C16H11N3 in P-1, triclinic, at p = 1 GPa
functional: LDA
remark: doubtful
m_e*: 5.56 m_0

In8AlGaP6As4 in C2
functional: r²SCAN
m_e*: 0.07 m_0

CO2 in Pbcn, at 1 GPa
functional: r2SCAN+D4
m_e*: 0.71 m_0

AlF6La in Fm-3m, cubic, uniaxial strain ∥ [110]: -2%
functional: HSE06
m_e*: 0.64 m_0

CsCuF6 in R-3, on the lattice of CsAuF6
functional: PBEsol
remark: doubtful
m_e*: 3.82 m_0

MnO3Sr2 in C2/c, monoclinic, under biaxial strain of +2% in the (001) plane
functional: r²SCAN
remark: not the ground state
m_e*: 0.40 m_0

S4SiZr in I4_1/a, tetragonal
functional: r²SCAN
m_e*: 0.47 m_0

MoSSe, ultrathin sheet
functional: PBEsol
remark: doubtful
m_e*: 0.52 m_0

Na2Zn2SbAs in P-4m2
functional: HSE06
m_e*: 0.04 m_0

CsO2Cl in Cmcm, +1.5% biaxial strain in the (100) plane
functional: HSE06
remark: doubtful
m_e*: 0.91 m_0

ordered Ga0.6Al0.4P0.8As0.2 in R3m, rhombohedral
functional: r²SCAN
m_e*: 0.36 m_0

Br6Cs2Th in Fm-3m, cubic
functional: PBEsol
remark: doubtful
m_e*: 8.12 m_0